Computed values

Formula; Symmetry; System; Functional; Remark; Result
Br-covered Ag(100) at a coverage of 18.1 Br atoms/nm², starting from the clean surface; -; 1.33 nm^2 surface supercell; rev-vdW-DF2//r2SCAN+rVV10; "a rebuilt layer, which a real surface needn't reach; r2SCAN+rVV10 missed its lab check on level shifts"; "φ 6.09 eV; Φ(modified) − Φ(unmodified) 1.56 eV"
iridium monosilicide; Pnma, No. 62; suspended (001)-oriented film, 0.63 nm in thickness,, 8-atomic-layer slab, Si-terminated on both sides, unrelaxed spacing of 0.89 Å to the subsurface Ir layer; r2SCAN meta-GGA; this method missed its lab check on elements' work functions; electron work function 5.01 eV
molybdenum disilicide; I4/mmm, No. 139; freestanding [110]-oriented nanowire, 0.95 nm in diameter,, 24-atom Mo8Si16 repeat unit; RPBE on rescaled r2SCAN geometries; "this method missed its lab check on elements' work functions; partly reconstructed from the ideal cut"; electron work function 4.29 eV
CH3* on Co/Si-terminated CoSi2(110); -; cell cross-section 1.21 nm^2; rev-vdW-DF2; -; "eΦ at an adsorbate coverage of 0.8 per nm² 4.93 eV; mean net charge per adsorbate from Bader analysis, coverage 0.8 per nm² -0.62 e; eΦ at an adsorbate coverage of 3.3 per nm² 4.17 eV; mean net charge per adsorbate from Bader analysis, coverage 3.3 per nm² -0.64 e; eΦ at an adsorbate coverage of 4.9 per nm² 3.82 eV; mean net charge per adsorbate from Bader analysis, coverage 4.9 per nm² -0.65 e"
O-covered Ru(10-10) at a coverage of 1.1 O atoms/nm², starting from the clean surface; -; 0.92 nm^2 surface supercell; RPBE//r2SCAN+rVV10; "its electronic state is in doubt; r2SCAN+rVV10 missed its lab check on level shifts; r2SCAN+rVV10's magnetism here may be an artefact"; "φ 4.71 eV; Φ(modified) − Φ(unmodified) 0.14 eV"
nickel disilicide; Fm-3m, No. 225; suspended (110)-oriented film, 1.14 nm in thickness,, 6 monolayers; PBEsol on rescaled r2SCAN geometries; this method missed its lab check on elements' work functions; electron work function 4.64 eV
layer of F adatoms on the Si-terminated (10-12) surface of NbSi2; -; cell cross-section 1.53 nm^2; rev-vdW-DF2; the surface itself rearranges; "eΦ at an adsorbate coverage of 13.7 per nm² 6.45 eV; mean net charge per adsorbate from Bader analysis, coverage 13.7 per nm² -0.84 e"
Br-covered Mo(110) at a coverage of 10.7 Br atoms/nm², starting from the clean surface; -; 0.84 nm^2 surface supercell; r2SCAN+rVV10; this method missed its lab check on level shifts; "φ 5.14 eV; Φ(modified) − Φ(unmodified) 0.48 eV"